Simulation summary

According to HSE06 hybrid DFT, Sr4La2Bi2Zn3NiTa4O24 (space group P-1, triclinic) has a calculated band gap of 4.7 eV.